DFT results

1. AlMgZr8 (space group P4/m, #83): GGA-PBEsol c33 113.0 GPa, c44 59.36 GPa, Voigt-Reuss-Hill Poisson ratio ν_VRH 0.311, longitudinal acoustic velocity (polycrystalline average) 4.872 km s⁻¹, transverse wave speed c_T in a polycrystalline solid 2.550 km s⁻¹, θ_D^el 305.5 K
2. O8SbVY2 (space group I-4m2, #119): DD-RSH-CAM computed VBM–CBM gap 6.7 eV
3. MoNi3 (space group Pm-3n, #223): HSE computed VBM–CBM gap 0.0 eV
4. ordered GeS0.25Se0.25Te0.5 (space group R3m, #160), -1% biaxial strain in the (0001) plane: r²SCAN wavenumber of the lowest-lying optical phonon at the Brillouin zone centre (negative if imaginary) 40.41 cm^-1